DFT results

Calculations on the interstitial-interstitial N–O complex in ruthenium in P6_3/mmc, No. 194 (96-site supercell, N–O distance 4.14 Å, no shared host neighbors, N coordinated by 6 Ru and O by 4 Ru) with RPBE on rescaled r²SCAN geometries (remark: not checked against measurements) yield an E_bind (> 0 attractive, < 0 repulsive) of 0.020 eV.